Computed values

- (111)-oriented copper with 4.6 × 10¹⁴ nitrogen atoms/cm² added to its bare surface, recoil ejection of N from the surface, PKA: N with 4 N–Cu bonds to the surface, depth from topmost atom: 0.03 Å, E_PKA = 5.551 eV, direction: outward normal, cell: 0.66 nm², temperature: 0 K, one trajectory: r²SCAN molecular dynamics E_kin,⊥ of the N atom at 6.31 fs 4.66 eV, E_kin,⊥ of the N atom at 13.8 fs 2.65 eV, E_kin,⊥ of the N atom at 24.16 fs 1.34 eV, E_kin,⊥ of the N atom at 35.41 fs 0.87 eV, E_kin,⊥ of the N atom at 51.41 fs 0.61 eV, E_kin,⊥ of the N atom at 71.06 fs 0.50 eV